DFT results

Compound, Symmetry, Method, Electron effective mass [m₀]
CdGa2TeSe3, P1, r2SCAN+rVV10, 0.17